Q: What does evGW0@r2SCAN give for monoclinic CdAg₂GeS₃Te in #8?
A: The calculated smallest direct gap is 1.219 eV.

Q: What does DFT (PBEsol) give for tetragonal CaNa₂SiSe₄ in #121?
A: The calculated band gap is 2.1 eV.

Q: What does WC give for AuCu3 in Pmm2?
A: The reflectance at 589 nm is 68.09 %, the refractive index at 589 nm is 1.633, the extinction coefficient at 589 nm is 3.680, the refractive index at 193 nm is 1.288 and the extinction coefficient at 193 nm is 1.414.

Q: What does PET-OMat-S (machine-learned potential) give for orthorhombic AlMn₅ in #65?
A: The bulk modulus is 132 GPa.

Task: estimate the MACE-MPA-0 (machine-learned potential) result for monoclinic Pb₅Ge₃O₈ in #8.
Answer: volume 19 Å³ per atom

Task: estimate the DFT (PBEsol) result for cubic PtTi₃O in #221 (remark: doubtful).
Answer: magnetic moment 0.1 μB per atom

Task: estimate the hybrid DFT (HSE06) result for triclinic Rh₂FeS₄ in #2 (under uniaxial strain of +2% in the [001] direction) (remark: doubtful: the result may owe much to the strain of another method's geometry).
Answer: density of states within about 0.4 eV of the Fermi level 0.090 states/eV per atom and largest spin moment on one atom 1.769 μB

Q: What does r2SCAN+D3(BJ) give for Mo2SnSe6 in Cm (-0.8% biaxial strain in the (001) plane)?
A: The longest distance from Mo to its first shell of neighbours is 2.588 Å and the strain normal to the (001) plane is 0.439 %.

Q: What does rSCAN give for tetragonal Al₂CuMo in #123 (-1.2% biaxial strain parallel to (100))?
A: The calculated band gap is 0.0 eV.

Task: estimate the DFT (r2SCAN) result for tetragonal ordered Ge₀.₉Sn₀.₁ in #82 (-1.6% biaxial strain parallel to (001)).
Answer: strain normal to the (001) plane 1.125 %

Task: estimate the hybrid DFT (HSE06) result for tetragonal ordered Ba₀.₅Sr₀.₅Zr₀.₅Ti₀.₅O₃ in #99.
Answer: calculated smallest direct gap 3.592 eV

Task: estimate the DFT (PBEsol) result for 3R-CaGe2 in R-3m.
Answer: calculated band gap 0.0 eV